Simulation summary

| Formula | Space group | System | Method | δIS(⁵⁷Fe) [mm/s] |
|---|---|---|---|---|
| orthorhombic LuFeAl2 | Cmcm | element: Fe | r²SCAN, calibrated | -0.03 |